Computed values

Mg$_3$Sc$_4$Al in No. 123 by DFT-r2SCAN → heat of formation -0.17 eV atom⁻¹